Relaxed structures from a DFT study of an O vacancy near the interface of amorphous La2O3 on amorphous HfO2

They can include metastable forms and reference structures, such as a clean host or a free molecule. Learned potentials proposed many of the starting structures, and made any amorphous part.

A periodic cell (Hf40La36O133, charge +2), relaxed in HSE06:
209
Lattice="11 0 0 0 11 0 0 0 24.8596" pbc="T T T"
La 1.944 9.251 0.039
O 8.25 2.342 0.331
O 4.434 6.253 0.29
Hf 9.55 7.149 0.269
La 1.131 4.828 0.403
O 0.488 7.47 0.75
O 0.734 10.911 0.836
La 7.661 10.683 0.977
La 4.43 2.002 1.083
O 0.209 3.089 1.521
La 7.402 4.388 1.508
O 8.885 8.572 1.454
O 5.909 8.676 1.535
O 9.326 5.715 1.72
O 2.81 8.587 2.032
O 6.057 0.735 2.383
O 4.272 3.761 2.536
La 3.956 6.088 2.747
O 9.216 0.485 2.817
La 0.639 0.709 2.936
O 1.426 5.623 2.881
O 3.169 0.913 3.036
O 6.274 5.88 3.023
La 0.687 7.854 3.092
La 4.563 9.867 3.092
La 7.746 7.7 3.309
O 7.935 3.526 3.618
La 10.463 4.219 3.552
La 7.615 1.252 4.116
O 0.875 2.577 4.396
La 3.216 2.826 4.403
O 6.802 9.547 4.43
O 0.876 9.904 4.397
O 9.778 7.672 4.467
O 4.034 8.472 4.868
O 3.932 5.124 4.979
La 6.263 4.624 5.142
O 7.302 6.569 5.689
O 10.129 4.281 5.915
La 9.925 9.801 5.879
O 8.979 0.925 6.135
O 5.729 2.507 6.11
La 2.658 10.181 6.103
La 5.956 8.441 6.298
O 2.66 1.554 6.396
La 9.535 6.355 6.568
La 0.378 2.373 6.749
La 2.691 6.177 6.793
O 0.614 7.373 6.768
O 5.138 10.466 7.137
O 0.649 10.35 7.274
O 8.122 9.237 7.405
La 7.011 0.808 7.549
O 1.866 4.087 7.494
O 3.174 8.539 7.748
La 3.946 2.855 7.872
O 4.668 5.104 7.906
La 0.978 8.527 8.769
O 9.073 6.459 8.861
O 0.587 2.052 9.214
O 7.581 2.383 9.23
O 2.114 6.418 9.346
La 4.544 9.747 9.293
O 4.316 1.178 9.517
O 5.817 7.781 9.598
La 8.05 8.675 9.649
O 6.845 10.717 9.68
La 7.948 4.669 9.802
La 0.891 4.49 9.88
La 4.319 5.976 9.961
La 9.659 1.101 10.157
O 10.259 9.698 10.209
O 2.353 9.798 10.408
O 2.87 3.605 10.544
La 2.241 1.16 10.696
O 9.736 3.593 10.68
La 6.108 1.676 11.12
O 5.894 4.2 11.105
O 8.002 5.713 11.969
O 8.346 1.283 12.076
La 0.707 9.307 12.082
O 0.11 1.079 12.209
O 10.706 7.21 12.286
O 3.902 1.508 12.365
O 1.029 4.738 12.397
O 4.329 5.884 12.419
O 7.83 9.555 12.36
La 9.627 3.318 12.944
La 3.104 3.73 12.932
Hf 6.336 5.106 12.884
La 8.585 7.628 13.174
O 7.184 3.303 13.382
O 2.141 7.659 13.372
O 2.088 10.79 13.363
Hf 8.124 0.05 13.591
O 6.096 0.718 13.617
Hf 0.736 6.246 13.671
O 6.167 7.163 13.75
Hf 4.083 7.372 13.769
Hf 3.979 0.327 14.037
O 10.007 9.908 14.119
Hf 0.508 0.732 14.259
O 4.312 9.298 14.4
O 9.617 1.545 14.542
O 1.334 2.52 14.514
O 5.21 4.397 14.522
O 10.609 4.685 14.685
O 2.461 5.199 14.879
O 7.879 5.841 14.901
O 4.201 2.026 15.025
Hf 6.31 2.441 14.968
O 10.299 7.284 15.003
O 7.68 9.001 15.425
O 7.537 0.817 15.672
O 4.453 7.016 15.658
Hf 6.641 7.154 15.848
O 2.718 10.936 15.93
Hf 1.132 3.901 15.98
Hf 9.744 8.983 16.042
O 8.086 3.344 16.086
O 0.012 0.122 16.232
Hf 4.187 4.842 16.224
Hf 9.412 5.499 16.164
O 5.131 0.042 16.369
Hf 3.961 9.189 16.484
Hf 9.295 1.51 16.723
O 2.888 3.425 16.837
O 5.446 3.059 16.874
O 0.408 5.736 16.89
O 8.639 7.234 17.026
Hf 6.857 10.323 17.034
O 10.727 2.99 17.116
Hf 3.766 1.549 17.183
O 2.273 8.425 17.249
O 5.781 8.521 17.221
O 5.95 5.595 17.271
O 8.844 10.467 17.404
Hf 1.446 10.409 17.586
O 3.343 6.015 17.676
O 10.864 8.985 17.712
Hf 7.122 3.708 17.88
O 1.87 1.417 18.075
O 8.762 4.941 18.058
O 7.865 1.845 18.208
O 3.522 10.405 18.241
Hf 1.443 6.654 18.336
O 10.103 1.112 19.012
O 1.416 4.566 19.005
Hf 4.812 6.29 19.023
O 6.241 10.387 18.96
O 4.617 1.747 19.129
Hf 0.579 2.689 19.163
Hf 8.879 6.572 19.219
O 8.461 8.554 19.203
Hf 9.838 10.063 19.316
O 10.85 7.018 19.634
O 0.902 10.377 19.569
O 6.831 6.561 19.686
O 7.019 3.472 19.871
O 4.415 4.594 19.868
Hf 4.471 10.864 19.964
O 2.722 6.697 20.083
O 4.77 8.017 20.071
Hf 6.674 8.694 20.143
O 9.941 3.329 20.3
Hf 8.423 1.911 20.36
O 1.699 2.678 20.847
Hf 5.232 2.899 20.813
Hf 2.409 4.729 20.849
O 8.494 10.825 20.764
O 3.13 9.714 21.118
O 10.333 9.177 21.232
O 9.061 5.943 21.256
O 5.739 10.033 21.392
O 0.622 5.283 21.499
Hf 1.208 10.015 21.479
O 4.12 1.127 21.645
O 6.694 1.732 21.642
Hf 3.599 7.731 21.841
O 7.561 8.03 21.785
Hf 10.798 7.096 21.941
O 3.689 3.55 22.067
Hf 10.107 4.094 22.264
O 6.058 4.319 22.269
O 9.078 2.255 22.4
Hf 7.313 6.011 22.422
O 1.526 8.196 22.428
O 2.976 5.921 22.567
Hf 8.547 9.658 22.55
O 1.085 0.497 22.701
O 5.354 6.78 22.668
Hf 2.436 2.093 22.864
Hf 5.019 10.812 23.125
O 8.354 4.479 23.322
O 0.624 3.183 23.373
O 9.679 8.168 23.351
Hf 7.248 2.663 23.472
Hf 4.463 4.85 23.619
O 10.559 5.806 23.648
O 4.106 8.921 23.63
O 6.705 9.527 23.81
O 9.068 10.824 23.979
O 3.379 0.67 24.113
O 6.065 1.063 24.236
O 7.41 6.707 24.385
O 3.04 3.514 24.458
La 10.43 1.539 24.607
Hf 5.699 7.851 24.599
O 5.833 3.707 24.717

A periodic cell (Hf40La36O133, charge +2), relaxed in HSE06:
209
Lattice="11 0 0 0 11 0 0 0 24.8596" pbc="T T T"
La 1.994 9.306 0.044
O 8.257 2.187 0.328
O 4.427 6.198 0.262
Hf 9.645 7.206 0.26
La 1.15 4.796 0.395
O 0.552 7.549 0.715
La 7.569 10.596 0.875
O 0.81 10.973 0.939
La 4.515 2.01 0.999
La 7.66 4.369 1.334
O 8.908 8.627 1.412
O 0.187 3.08 1.497
O 5.974 8.619 1.514
O 9.469 5.778 1.704
O 2.89 8.646 2.008
O 5.984 0.633 2.321
O 4.013 3.614 2.496
La 3.989 5.897 2.694
O 1.513 5.673 2.866
O 6.396 5.747 2.87
La 0.799 0.75 3.076
La 0.763 7.899 3.103
La 4.63 9.711 3.211
La 7.823 7.658 3.269
O 8.108 3.455 3.435
O 9.541 0.279 3.54
La 10.585 4.236 3.588
O 3.225 0.552 3.856
La 7.588 1.24 4.091
O 9.832 7.705 4.409
O 6.814 9.431 4.436
O 0.984 9.85 4.401
O 1.027 2.653 4.497
La 3.511 2.748 4.648
La 6.558 4.619 4.935
O 4.175 5.086 4.927
O 4.024 8.295 5.053
O 5.886 2.452 5.583
O 7.384 6.586 5.633
La 9.888 9.972 5.668
O 10.016 4.344 5.831
La 2.697 10.434 6.018
O 8.547 0.867 6.261
La 6.135 8.425 6.405
La 2.894 6.473 6.473
La 9.647 6.504 6.603
O 0.793 7.491 6.648
O 2.72 1.857 6.704
La 0.417 2.613 6.849
O 5.093 10.473 7.07
O 0.655 10.636 7.091
O 8.509 8.72 7.355
La 6.697 1.196 7.507
O 1.636 4.48 7.72
O 4.46 5.428 8.037
O 3.283 8.313 7.991
La 3.574 3.304 8.373
La 0.96 8.778 8.561
O 9.534 6.147 8.946
O 0.462 2.086 9.208
O 7.461 2.585 9.231
La 4.603 9.979 9.25
O 4.391 1.347 9.543
O 5.892 7.983 9.492
O 7.051 10.8 9.492
La 8.129 8.805 9.655
La 7.841 4.801 9.769
La 4.04 6.592 9.89
La 0.552 4.972 10.013
La 9.514 1.206 10.072
O 1.719 7.096 10.199
O 10.312 9.737 10.187
O 2.415 10.02 10.239
O 2.675 3.796 10.475
O 9.592 3.689 10.707
La 2.031 1.228 10.756
La 6.047 1.84 11.189
O 5.766 4.185 11.163
La 0.957 8.933 11.818
O 7.834 5.903 11.86
O 8.28 1.28 12.057
O 0.03 1.299 12.195
O 4.329 6.051 12.324
O 7.702 9.561 12.327
O 3.775 1.627 12.367
O 10.645 7.101 12.387
O 0.923 4.719 12.477
La 3.078 3.884 12.783
La 9.632 3.285 12.948
Hf 6.285 5.161 12.852
La 8.557 7.677 13.193
O 2.006 10.728 13.205
O 7.143 3.344 13.362
O 2.117 7.589 13.493
Hf 8.028 0.047 13.555
O 5.997 0.76 13.582
Hf 0.681 6.208 13.817
O 6.159 7.181 13.809
Hf 4.105 7.447 13.769
Hf 3.86 0.379 13.987
Hf 0.395 0.607 14.112
O 9.904 9.893 14.062
O 4.287 9.361 14.349
O 9.543 1.498 14.532
O 5.136 4.426 14.479
O 1.278 2.354 14.562
O 10.566 4.615 14.737
Hf 6.258 2.458 14.939
O 2.391 5.102 14.896
O 7.881 5.832 14.889
O 4.165 2.01 15.053
O 10.268 7.278 15.069
O 7.662 8.985 15.45
O 7.459 0.802 15.647
O 4.393 7.034 15.651
Hf 6.633 7.118 15.878
O 2.689 10.896 15.892
Hf 1.098 3.754 15.952
Hf 9.727 9.021 16.027
O 8.05 3.324 16.072
O 10.961 0.007 16.165
Hf 4.119 4.817 16.196
Hf 9.382 5.466 16.188
O 5.097 0.019 16.411
Hf 3.933 9.182 16.46
Hf 9.251 1.481 16.668
O 5.415 3.052 16.854
O 2.857 3.399 16.867
O 0.383 5.684 16.898
Hf 6.827 10.299 17.023
O 10.676 2.926 17.137
O 8.571 7.181 17.062
Hf 3.737 1.52 17.168
O 2.245 8.404 17.231
O 5.747 8.5 17.22
O 5.911 5.571 17.25
O 8.815 10.467 17.407
Hf 1.412 10.369 17.553
O 3.312 5.99 17.668
O 10.828 8.954 17.72
Hf 7.091 3.674 17.865
O 1.824 1.379 18.039
O 8.74 4.888 18.072
O 7.854 1.819 18.19
O 3.481 10.377 18.234
Hf 1.415 6.609 18.315
O 1.398 4.525 19.014
Hf 4.792 6.263 18.999
O 6.226 10.351 18.962
O 10.087 1.075 19.068
O 4.6 1.714 19.121
Hf 0.559 2.647 19.162
Hf 8.851 6.534 19.211
O 8.455 8.523 19.214
Hf 9.831 10.028 19.313
O 10.831 6.971 19.646
O 0.902 10.339 19.555
O 6.814 6.533 19.657
O 7.012 3.435 19.858
O 4.421 4.564 19.855
Hf 4.457 10.825 19.94
O 2.708 6.656 20.08
O 4.755 7.979 20.066
Hf 6.661 8.653 20.13
Hf 8.428 1.877 20.328
O 9.937 3.302 20.311
O 1.699 2.625 20.844
Hf 5.236 2.858 20.787
Hf 2.409 4.687 20.829
O 8.473 10.787 20.762
O 3.135 9.681 21.127
O 10.331 9.153 21.221
O 9.05 5.878 21.275
O 5.729 9.989 21.379
O 0.626 5.228 21.505
Hf 1.209 9.979 21.464
O 4.114 1.084 21.639
O 6.693 1.69 21.619
Hf 3.59 7.684 21.828
O 7.547 7.986 21.78
Hf 10.81 7.048 21.912
O 3.705 3.512 22.041
Hf 10.111 4.054 22.277
O 6.1 4.259 22.282
O 9.073 2.214 22.395
O 1.526 8.157 22.402
Hf 7.337 5.974 22.461
Hf 8.553 9.616 22.514
O 2.983 5.873 22.559
O 1.106 0.436 22.731
O 5.367 6.716 22.662
Hf 2.444 2.058 22.843
Hf 4.999 10.751 23.093
O 9.67 8.109 23.298
Hf 7.265 2.592 23.433
O 0.63 3.132 23.369
O 8.375 4.418 23.41
Hf 4.479 4.808 23.583
O 4.112 8.867 23.617
O 10.585 5.778 23.657
O 6.696 9.488 23.802
O 9.1 10.74 23.976
O 3.395 0.633 24.126
O 6.074 1.011 24.183
O 3.057 3.464 24.417
O 7.425 6.672 24.404
La 10.476 1.471 24.611
Hf 5.69 7.783 24.605
O 5.852 3.657 24.733

A periodic cell (Hf40La36O133, charge +1, net moment 1 μB), relaxed in HSE06:
209
Lattice="11 0 0 0 11 0 0 0 24.8596" pbc="T T T"
La 1.981 9.177 0.107
La 1.188 4.669 0.295
O 4.43 6.158 0.297
Hf 9.676 7.125 0.347
O 8.284 2.175 0.367
O 0.588 7.389 0.861
La 7.587 10.538 0.899
O 0.734 10.845 0.887
La 4.391 1.943 1.099
La 7.618 4.364 1.444
O 0.31 3.015 1.499
O 8.862 8.522 1.454
O 5.915 8.591 1.566
O 9.527 5.634 1.716
O 2.894 8.558 2.061
O 6.028 0.604 2.274
O 3.75 3.774 2.374
La 4.026 5.971 2.814
La 0.778 0.8 2.975
O 6.385 5.721 3.031
O 3.267 0.813 3.173
La 4.573 9.775 3.211
La 0.783 7.967 3.301
O 9.521 0.19 3.443
La 7.714 7.71 3.407
O 8.169 3.501 3.525
La 10.635 4.275 3.684
O 1.589 5.893 3.76
La 7.603 1.274 3.986
O 1.013 2.594 4.535
La 3.496 2.757 4.538
O 9.739 7.865 4.474
O 6.585 9.364 4.507
O 1.083 10.002 4.463
O 4.281 4.964 5
O 3.86 8.252 5.022
La 6.596 4.559 5.188
O 5.819 2.311 5.266
La 9.883 10.077 5.679
O 7.318 6.668 5.806
O 10.07 4.386 5.856
O 8.465 0.896 6.17
La 2.649 10.455 6.171
La 2.591 6.38 6.281
La 5.686 8.256 6.497
La 9.601 6.563 6.628
O 0.68 7.614 6.559
O 2.853 1.944 6.727
La 0.54 2.642 6.899
O 5.076 10.5 7.094
O 0.604 10.859 7.165
La 6.59 1.272 7.376
O 1.679 4.549 7.648
O 9.124 8.827 7.67
O 3.038 8.754 7.83
O 4.294 5.855 7.886
O 6.432 3.499 8.08
La 3.897 3.503 8.284
La 0.669 8.866 8.527
O 9.597 5.939 8.912
O 5.869 8.197 9.127
O 0.522 2.373 9.34
La 4.364 10.047 9.262
O 7.394 0.279 9.507
O 4.386 1.397 9.595
La 7.701 4.813 9.598
La 8.029 9.008 9.67
La 0.558 4.938 9.891
La 3.913 6.673 9.896
O 1.674 7.166 10.063
O 2.154 10.254 10.122
La 9.68 1.047 10.185
O 2.909 4.213 10.337
O 10.24 9.671 10.384
O 9.121 3.378 10.567
La 2.108 1.39 10.749
O 5.846 4.085 11.191
La 6.089 1.791 11.301
O 7.825 5.949 11.759
La 1.12 8.897 11.8
O 8.319 1.193 12.127
O 0.052 1.325 12.202
O 4.452 6.034 12.275
O 7.647 9.537 12.316
O 3.811 1.721 12.39
O 0.912 4.646 12.388
O 10.722 7.084 12.365
La 3.171 4.017 12.68
Hf 6.364 5.155 12.842
La 9.591 3.231 12.884
La 8.627 7.669 13.124
O 2.013 10.725 13.215
O 7.192 3.32 13.377
O 2.212 7.455 13.477
O 5.999 0.769 13.586
Hf 4.22 7.612 13.553
Hf 8.02 10.976 13.613
Hf 0.708 6.142 13.785
O 6.23 7.186 13.756
Hf 3.84 0.391 13.987
Hf 0.382 0.575 14.128
O 9.871 9.869 14.085
O 4.354 9.441 14.423
O 9.555 1.499 14.543
O 5.169 4.391 14.453
O 1.312 2.26 14.614
O 10.576 4.56 14.708
O 7.906 5.816 14.843
O 2.382 5.02 14.859
Hf 6.274 2.452 14.961
O 10.309 7.241 15.036
O 4.198 1.972 15.1
O 7.661 8.973 15.44
O 4.423 7.064 15.515
O 7.465 0.766 15.662
Hf 6.614 7.108 15.816
Hf 1.115 3.697 15.94
O 2.711 10.878 15.922
Hf 9.724 8.951 16.049
O 8.05 3.295 16.078
Hf 4.113 4.838 16.138
Hf 9.404 5.45 16.157
O 10.969 10.977 16.172
O 5.115 0.008 16.513
Hf 3.945 9.143 16.455
Hf 9.259 1.449 16.675
O 5.432 3.05 16.868
O 2.88 3.404 16.866
O 0.396 5.649 16.886
O 8.63 7.184 17.033
Hf 6.834 10.257 17.049
O 10.683 2.891 17.149
Hf 3.753 1.51 17.186
O 5.92 5.572 17.203
O 2.234 8.379 17.207
O 5.758 8.454 17.219
O 8.826 10.438 17.428
O 3.336 6.011 17.63
Hf 1.427 10.338 17.564
O 10.833 8.926 17.736
Hf 7.104 3.658 17.873
O 8.748 4.884 18.046
O 1.836 1.359 18.054
O 7.877 1.805 18.206
Hf 1.425 6.577 18.308
O 3.475 10.321 18.277
O 1.416 4.503 19.011
Hf 4.814 6.243 18.977
O 6.245 10.301 18.995
O 10.104 1.039 19.107
O 4.619 1.68 19.145
Hf 0.567 2.623 19.163
Hf 8.873 6.505 19.212
O 8.467 8.488 19.229
Hf 9.842 9.995 19.332
O 6.831 6.507 19.63
O 10.847 6.935 19.647
O 0.913 10.288 19.574
O 4.45 4.543 19.837
O 7.034 3.414 19.872
Hf 4.471 10.785 19.957
O 2.722 6.625 20.079
O 4.776 7.93 20.095
Hf 6.677 8.612 20.16
O 9.938 3.28 20.313
Hf 8.436 1.843 20.356
O 1.715 2.604 20.84
Hf 5.262 2.836 20.796
Hf 2.429 4.663 20.828
O 8.485 10.74 20.793
O 3.151 9.64 21.157
O 9.06 5.847 21.289
O 10.34 9.098 21.251
O 5.735 9.945 21.412
O 0.643 5.196 21.512
Hf 1.224 9.93 21.482
O 6.708 1.672 21.642
O 4.125 1.048 21.66
O 7.569 7.932 21.806
Hf 10.819 7.009 21.942
Hf 3.611 7.64 21.855
O 3.728 3.49 22.028
Hf 10.107 4.024 22.271
O 6.115 4.228 22.315
O 9.086 2.183 22.412
O 1.539 8.109 22.43
Hf 7.355 5.934 22.512
Hf 8.575 9.553 22.543
O 2.998 5.832 22.582
O 1.096 0.426 22.694
O 5.384 6.677 22.699
Hf 2.483 2.002 22.818
Hf 5.002 10.707 23.13
O 0.638 3.111 23.37
O 8.395 4.383 23.423
O 9.71 8.071 23.374
Hf 7.26 2.558 23.496
Hf 4.507 4.76 23.621
O 10.607 5.734 23.664
O 4.111 8.815 23.652
O 6.699 9.431 23.834
O 9.077 10.725 23.976
O 3.378 0.58 24.133
O 6.064 0.976 24.21
O 3.071 3.384 24.375
O 7.424 6.615 24.456
La 10.477 1.419 24.577
Hf 5.69 7.739 24.651
O 5.859 3.621 24.78

A periodic cell (Hf40La36O133, charge +1, net moment 1 μB), relaxed in HSE06:
209
Lattice="11 0 0 0 11 0 0 0 24.8596" pbc="T T T"
La 1.968 9.225 0.071
O 8.257 2.295 0.337
O 4.429 6.228 0.298
Hf 9.569 7.139 0.282
La 1.119 4.803 0.412
O 0.492 7.488 0.779
O 0.76 10.895 0.845
La 7.658 10.635 0.968
La 4.452 1.966 1.119
O 0.238 3.021 1.515
La 7.434 4.377 1.48
O 8.847 8.543 1.45
O 5.902 8.66 1.556
O 9.392 5.653 1.675
O 2.843 8.566 2.071
O 6.056 0.651 2.386
O 4.362 3.689 2.599
La 3.957 6.02 2.75
O 1.461 5.585 2.84
O 9.264 0.396 2.926
La 0.706 0.701 2.949
O 6.299 5.862 2.996
O 3.218 0.848 3.145
La 0.727 7.829 3.146
La 4.587 9.792 3.189
La 7.738 7.697 3.351
La 10.488 4.182 3.547
O 7.941 3.48 3.576
La 7.619 1.199 4.101
O 0.925 2.552 4.42
O 9.787 7.656 4.426
O 0.913 9.883 4.396
La 3.305 2.777 4.519
O 6.825 9.497 4.517
O 3.934 5.118 4.966
O 4.046 8.355 4.978
La 6.297 4.601 5.072
O 7.312 6.505 5.702
O 10.091 4.257 5.824
La 9.891 9.806 5.826
O 5.58 2.571 6.098
La 2.644 10.221 6.135
O 8.748 0.854 6.208
O 2.64 1.604 6.528
La 5.98 8.336 6.459
La 9.585 6.378 6.594
O 0.679 7.432 6.628
La 2.727 6.297 6.724
La 0.368 2.439 6.772
O 0.6 10.42 7.224
O 5.173 10.411 7.153
O 8.57 8.682 7.445
La 6.8 1.017 7.538
O 1.789 4.206 7.484
O 3.106 8.626 7.784
O 4.591 5.232 7.933
La 3.792 3.038 8.037
La 0.87 8.577 8.701
O 9.684 5.943 8.892
O 5.881 7.858 9.134
O 0.5 2.12 9.197
O 7.536 2.451 9.25
La 4.483 9.792 9.338
O 2.089 6.556 9.411
O 4.377 1.208 9.505
O 7 10.731 9.593
La 8.034 8.744 9.705
La 0.726 4.674 9.84
La 7.977 4.681 9.779
La 4.279 6.162 9.96
La 9.587 1.108 10.138
O 10.213 9.696 10.236
O 2.217 9.955 10.275
O 2.847 3.673 10.418
La 2.163 1.257 10.668
O 9.668 3.577 10.751
O 5.856 4.176 11.13
La 6.089 1.749 11.162
O 7.847 5.953 11.788
La 0.782 9.281 12.031
O 8.335 1.275 12.087
O 0.111 1.095 12.213
O 3.853 1.579 12.339
O 10.732 7.21 12.303
O 1.012 4.75 12.39
O 4.336 5.9 12.409
O 7.795 9.569 12.369
La 3.112 3.813 12.838
Hf 6.343 5.15 12.851
La 9.731 3.243 12.978
La 8.61 7.665 13.182
O 7.25 3.376 13.375
O 2.164 7.656 13.427
O 2.083 10.769 13.355
Hf 4.159 7.6 13.515
Hf 8.103 0.057 13.605
O 6.085 0.796 13.596
Hf 0.755 6.25 13.708
O 6.206 7.182 13.722
Hf 3.965 0.372 13.996
O 10.005 9.895 14.111
Hf 0.5 0.667 14.271
O 1.27 2.482 14.518
O 5.218 4.391 14.488
O 4.378 9.412 14.452
O 9.6 1.494 14.562
O 10.603 4.694 14.697
Hf 6.316 2.498 14.947
O 2.408 5.142 14.871
O 7.895 5.878 14.893
O 4.197 2.032 15.031
O 10.327 7.295 15.025
O 7.679 9 15.436
O 4.436 7.072 15.513
O 7.506 0.81 15.674
Hf 6.574 7.162 15.792
O 2.697 10.954 15.936
Hf 1.117 3.86 15.976
O 8.066 3.328 16.081
Hf 4.138 4.904 16.142
Hf 9.746 8.988 16.069
O 10.993 0.086 16.245
Hf 9.419 5.54 16.165
O 5.114 0.06 16.443
Hf 3.942 9.182 16.46
Hf 9.271 1.5 16.728
O 2.892 3.454 16.828
O 5.44 3.078 16.858
O 0.411 5.719 16.904
Hf 6.838 10.31 17.027
O 10.704 2.967 17.131
O 8.701 7.264 17.058
Hf 3.767 1.572 17.167
O 5.925 5.62 17.218
O 2.239 8.429 17.231
O 5.756 8.508 17.208
O 8.825 10.468 17.427
O 3.342 6.059 17.642
Hf 1.448 10.41 17.603
O 10.857 8.994 17.752
Hf 7.103 3.713 17.865
O 8.743 4.948 18.04
O 1.867 1.431 18.074
O 7.855 1.854 18.215
Hf 1.44 6.66 18.329
O 3.498 10.379 18.265
O 10.09 1.113 19.031
O 1.422 4.556 19.006
Hf 4.812 6.287 18.992
O 6.237 10.365 18.97
O 4.617 1.744 19.134
Hf 0.577 2.684 19.166
Hf 8.879 6.573 19.208
O 8.466 8.554 19.238
Hf 9.835 10.066 19.332
O 6.828 6.56 19.645
O 10.851 7.006 19.646
O 0.901 10.398 19.593
O 7.011 3.476 19.866
O 4.417 4.596 19.857
Hf 4.469 10.858 19.958
O 2.711 6.689 20.081
O 4.766 7.99 20.08
Hf 6.665 8.678 20.145
O 9.935 3.332 20.307
Hf 8.421 1.914 20.354
Hf 5.235 2.897 20.806
Hf 2.41 4.72 20.843
O 8.493 10.826 20.784
O 1.698 2.671 20.854
O 3.136 9.703 21.135
O 10.336 9.171 21.247
O 9.054 5.928 21.266
O 5.734 10.017 21.399
O 0.624 5.266 21.503
Hf 1.214 10.005 21.494
O 6.693 1.731 21.639
O 4.119 1.117 21.655
Hf 3.601 7.712 21.844
O 7.546 8.01 21.792
Hf 10.8 7.08 21.938
O 3.695 3.543 22.067
Hf 10.108 4.083 22.273
O 6.069 4.309 22.279
O 9.079 2.243 22.406
Hf 7.321 5.997 22.45
O 1.527 8.181 22.438
Hf 8.544 9.634 22.547
O 2.981 5.906 22.569
O 1.094 0.49 22.713
O 5.357 6.762 22.686
Hf 2.449 2.084 22.871
Hf 5.011 10.791 23.129
O 9.663 8.131 23.346
O 0.627 3.168 23.378
O 8.361 4.459 23.353
Hf 7.253 2.637 23.475
Hf 4.467 4.83 23.623
O 4.107 8.899 23.643
O 10.574 5.795 23.652
O 6.704 9.502 23.824
O 9.081 10.785 23.984
O 3.384 0.657 24.126
O 6.071 1.037 24.237
O 7.405 6.681 24.411
O 3.049 3.496 24.472
La 10.448 1.505 24.601
Hf 5.696 7.829 24.622
O 5.835 3.677 24.723
